Calculated properties

At the transition-state theory on HSE06-D3(BJ)//r2SCAN+rVV10 level, the reaction O-H* + Ru(EtCp)(dmpd) → O-Ru(EtCp)* + Hdmpd (Ru(EtCp)(dmpd) = (2,4-dimethylpentadienyl)(ethylcyclopentadienyl)ruthenium) at a full inhibitor layer of butylphosphonic acid (bound by BuPO3H2 + OH* → PC4H10O3* + H2O; 3.4 per nm²) on OH-terminated amorphous SiO2 (4.1 OH nm⁻²) (1.45 nm² cell, gas at 10 Pa) (remark: not checked against measurements; from a constrained structure, not a true saddle; one patch of a glass that a learned potential made; the final products' energy is unknown; the slab has a lower form; with estimated vibrations) shows a log10 of the net rate per site in s⁻¹, ignoring competing reactions (150 °C) of -38.6, a log10 of the net rate per site in s⁻¹, ignoring competing reactions (250 °C) of -31.6 and a log10 of the net rate per site in s⁻¹, ignoring competing reactions (350 °C) of -26.7.